DFT results

r2SCAN-D4//ωB97X-D3(BJ) run on gaseous B(CO)⁻, triplet, anion of: carbonylboron (remark: the singlet is spin-contaminated, so the true gap is probably about twice this) finished: triplet-to-singlet electronic energy change = 0.16 eV
r2SCAN-D4//ωB97X-D3(BJ) run on gaseous Fe(CO)3(PH3), name: tricarbonyl(phosphine)iron (remark: a ground state's spin is unsure) finished: triplet-to-singlet electronic energy change = 0.29 eV
ωB97M-V//ωB97X-D3(BJ) run on gaseous Mo(OMe)3⁻, triplet, anion of: trimethoxomolybdenum (remark: the singlet is spin-contaminated, so the true gap is probably about twice this) finished: triplet-to-singlet electronic energy change = 0.39 eV
B2GP-PLYP-D3(BJ)//ωB97X-D3(BJ) run on gaseous CrCp2, name: bis(cyclopentadienyl)chromium (remark: the singlet is spin-contaminated, so the true gap is probably about twice this) finished: triplet-to-singlet electronic energy change = 0.51 eV
PBE0-D3(BJ)//ωB97X-D3(BJ) run on gaseous AuF2⁺, triplet, cation of: gold difluoride (remark: the singlet is spin-contaminated, so the true gap is probably about twice this) finished: triplet-to-singlet electronic energy change = 0.11 eV
PBE0-D3(BJ)//ωB97X-D3(BJ) run on gaseous PdF2, name: palladium difluoride (remark: the singlet is spin-contaminated, so the true gap may differ much; a ground state's spin is unsure) finished: triplet-to-singlet electronic energy change = 0.11 eV
ωB97M-V//ωB97X-D3(BJ) run on gaseous Ta(NH2)2⁻, triplet, anion of: diamidotantalum (remark: the singlet is spin-contaminated, so the true gap is probably about twice this) finished: triplet-to-singlet electronic energy change = 0.33 eV
ωB97M-V//ωB97X-D3(BJ) run on gaseous WOBr2, name: dibromooxotungsten (remark: the singlet is spin-contaminated, so the true gap may differ much; a ground state's spin is unsure) finished: triplet-to-singlet electronic energy change = 0.08 eV
ωB97M-V//ωB97X-D3(BJ) run on gaseous ZrCpH2⁻, triplet, anion of: (cyclopentadienyl)dihydridozirconium (remark: the singlet is spin-contaminated, so the true gap may differ much) finished: triplet-to-singlet electronic energy change = 0.18 eV
r2SCAN-D4//ωB97X-D3(BJ) run on gaseous RuBr2(CO), name: dibromo(carbonyl)ruthenium (remark: the singlet is spin-contaminated, so the true gap may differ much) finished: triplet-to-singlet electronic energy change = 0.15 eV
B2GP-PLYP-D3(BJ)//ωB97X-D3(BJ) run on gaseous TaH4⁻, triplet, anion of: tantalum tetrahydride (remark: the singlet is spin-contaminated, so the true gap is probably about twice this) finished: triplet-to-singlet electronic energy change = 0.31 eV
ωB97M-V//ωB97X-D3(BJ) run on gaseous IrHF2, name: difluorohydridoiridium (remark: the singlet is spin-contaminated, so the true gap is probably about twice this) finished: triplet-to-singlet electronic energy change = 0.29 eV
r2SCAN-D4//ωB97X-D3(BJ) run on gaseous Mo(CO)(NO)⁺, triplet, cation of: carbonyl(nitrosyl)molybdenum (remark: the singlet is spin-contaminated, so the true gap may differ much) finished: triplet-to-singlet electronic energy change = 0.05 eV
B2GP-PLYP-D3(BJ)//ωB97X-D3(BJ) run on gaseous Fe(C4H6)(CO)2, name: (butadiene)dicarbonyliron (remark: a ground state's spin is unsure; spin-contaminated) finished: triplet-to-singlet electronic energy change = -0.87 eV
PBE0-D3(BJ)//ωB97X-D3(BJ) run on gaseous Ti(NH2)(NMe2)2⁻, triplet, anion of: amidobis(dimethylamido)titanium (remark: the singlet is spin-contaminated, so the true gap may differ much; a ground state's spin is unsure; the ion is at best metastable) finished: triplet-to-singlet electronic energy change = 0.16 eV
B2GP-PLYP-D3(BJ)//ωB97X-D3(BJ) run on gaseous RhBr(CO), name: bromo(carbonyl)rhodium (remark: the singlet is spin-contaminated, so the true gap may differ much) finished: triplet-to-singlet electronic energy change = 0.24 eV
PBE0-D3(BJ)//ωB97X-D3(BJ) run on gaseous TiCl2(OEt)⁻, triplet, anion of: dichloro(ethoxo)titanium (remark: the singlet is spin-contaminated, so the true gap may differ much) finished: triplet-to-singlet electronic energy change = 0.25 eV
PBE0-D3(BJ)//ωB97X-D3(BJ) run on gaseous Mo(allyl)(CO)⁻, triplet, anion of: (allyl)(carbonyl)molybdenum (remark: the singlet is spin-contaminated, so the true gap is probably about twice this; a ground state's spin is unsure) finished: triplet-to-singlet electronic energy change = 0.08 eV
r2SCAN-D4//ωB97X-D3(BJ) run on gaseous Sn(NMe2)⁻, triplet, anion of: (dimethylamido)tin (remark: the singlet is spin-contaminated, so the true gap is probably about twice this) finished: triplet-to-singlet electronic energy change = 0.17 eV
ωB97M-V//ωB97X-D3(BJ) run on gaseous MoOClBr, name: bromochlorooxomolybdenum (remark: the singlet is spin-contaminated, so the true gap is probably about twice this) finished: triplet-to-singlet electronic energy change = 0.27 eV
r2SCAN-D4//ωB97X-D3(BJ) run on gaseous Nb(SH)3, name: tris(sulfanyl)niobium (remark: the singlet is spin-contaminated, so the true gap is probably about twice this; the neutral has a lower form) finished: triplet-to-singlet electronic energy change = 0.26 eV
PBE0-D3(BJ)//ωB97X-D3(BJ) run on gaseous Cu(OH)(Me-amd)⁺, triplet, cation of: (N,N'-dimethylacetamidinato)(hydroxo)copper (remark: the singlet is spin-contaminated, so the true gap is probably about twice this; a ground state's spin is unsure) finished: triplet-to-singlet electronic energy change = 0.08 eV
ωB97M-V//ωB97X-D3(BJ) run on gaseous MoH2F2, name: difluorodihydridomolybdenum (remark: the singlet is spin-contaminated, so the true gap may differ much; a ground state's spin is unsure) finished: triplet-to-singlet electronic energy change = 0.12 eV
B2GP-PLYP-D3(BJ)//ωB97X-D3(BJ) run on gaseous TiCp⁻, triplet, anion of: (cyclopentadienyl)titanium (remark: the singlet is spin-contaminated, so the true gap is probably about twice this; a ground state's spin is unsure) finished: triplet-to-singlet electronic energy change = 0.46 eV